| compound | space group | functional | remark | energy of mixing from Cu3TaTe4 and Cu3TaSe4 in the P-43m structure [meV/atom] |
|---|---|---|---|---|
| Cu3TaTe3Se | R3m | r2SCAN | doubtful: it includes the strain energy of another functional's geometry | 1.483 |